rev-vdW-DF2 gives an ordered monolayer of the thiol C8H18S (R-SH → RS* + ½ H2, R = octyl) on pristine (100) facet of Cu (surface density 3.94 molecules per nm², 1 in each cell) (remark: this kind of calculation missed its lab check; without the metal adatoms that real thiolates bind; such changes were mostly too negative) a change in work function on coating of -1.53 eV.